1. NbN (P-6m2), interstitial O, most stable site, O next to 3 Nb and 6 N: r²SCAN minimum O-Nb distance 1.88 Å, minimum O-N distance 2.38 Å, distance from O to the nearest ideal Nb lattice site 1.72 Å